r²SCAN+rVV10 on rescaled r²SCAN geometries predicts that the chlorine interstitial in cubic Nb (Im-3m) (most favorable position, Cl 6-fold coordinated by Nb, with respect to Cl in gaseous Cl2) (remark: not checked against measurements) has an energy of solution ΔE_sol (ZPE not included) of 0.52 eV and a solution energy E_sol with r²SCAN ZPE of 0.57 eV.
r2SCAN gives the osmium interstitial in orthorhombic ZrSi2 (Cmcm) (remark: not checked against measurements) an E_sol(Os) vs. bulk Os of -0.45 eV.
r²SCAN+rVV10 on r²SCAN geometries gives an extra Rh atom in amorphous La2Si2O7 (charge 0, mean over cells' lowest sites) (remark: not checked against measurements; a learned potential made the glass) an E_sol vs. bulk Rh of 2.26 eV and a dissolution energy with respect to a free Rh atom of -3.53 eV.
HSE06 on r²SCAN geometries predicts that an extra Be atom in organosilicate glass (SiCOH) with two methyl groups to three Si (charge +1, Fermi level at mid-gap, mean over cells' lowest sites) (remark: not checked against measurements; the glass is a bond-switching model) has a dissolution energy with respect to a free Be atom of -1.85 eV.
RPBE on r²SCAN geometries gives a silver atom occupying a boron lattice site in hexagonal HfB2 (P6/mmm) (element-rich limits at μi = μi(pure element) or where a vacancy formation energy reaches zero, other compounds neglected) (remark: not checked against measurements; may not be converged with the cell's size) an Ag impurity formation energy in the Hf-rich limit, referenced to bulk Ag of 4.39 eV and an Ag impurity formation energy in the B-rich limit, referenced to bulk Ag of 5.86 eV.
PBE0-D3(BJ) on r²SCAN+rVV10 geometries predicts that one He atom in vitreous As2Se3 (most favorable site in one cell, center to nearest glass atom 2.98 Å before insertion, shortest contact after insertion 3.08 Å for He–Se) (remark: not checked against measurements; a learned potential made the glass) has a binding energy of the dissolved species in the host (free gas as zero, negative if bound) of 0.00 eV.
optB86b-vdW on r²SCAN geometries gives a vanadium atom occupying an aluminum lattice site in cubic ScAl (Pm-3m) (remark: not checked against measurements) a solution energy of V relative to bulk V and bulk Al of 0.83 eV.
RPBE on r²SCAN geometries gives a silver atom occupying a molybdenum lattice site in hexagonal MoP (P-6m2) (remark: not checked against measurements) a solution energy of Ag relative to bulk Ag and bulk Mo of 3.20 eV.